Q: What does HSE06 give for the Ge_Zn defect in Zn4SeS3 (P-43m) (alloy with ordered site occupancies)?
A: The closest germanium–sulfur distance, charge state +2 is 2.25 Å, the magnitude of the Ge displacement from its lattice site for defect charge +2 is 0.04 Å, the closest germanium–sulfur distance, charge state 0 is 2.55 Å and the magnitude of the Ge displacement from its lattice site for defect charge 0 is 0.27 Å.